Calculated properties

Formula, Symmetry, Theory, Bulk modulus [GPa]
Hg8Cd3MnTe12 (mercury cadmium manganese telluride), "P1, no. 1", r²SCAN+rVV10, 43
PtGe15Te8Se8, "P1, no. 1", DFT (r2SCAN), 26
rutile-type tantalum(IV) oxide, -, DFT (r2SCAN), 274
IrPSe, "P2_13, no. 198", DFT (r2SCAN), 187
intermetallic La31Sc, "Pm-3m, no. 221", DFT (r2SCAN), 19
BiScO4, P2/c, DFT (r2SCAN), 151
MgMnAlO4, Imma, DFT (r2SCAN), 179
Ba2YIrO6, Fm-3m, DFT (r2SCAN), 152